We ran LAK on r2SCAN geometries on a Zn atom (bonded to 5 O; 3.12 Å from the defect) at interstitial H (charge -1; as H on metal; nearest metals Zn at 1.8 Å, Ga at 1.8 Å, In at 2.1 Å, In at 2.7 Å and Zn at 3.1 Å) in a-InGaZnO$_{4}$ (remark: such values missed their lab check; a learned potential made the glass; usually not the lowest form at this charge) and found that its C_Q (e²qQ/h) of ⁶⁷Zn is 11.6 MHz.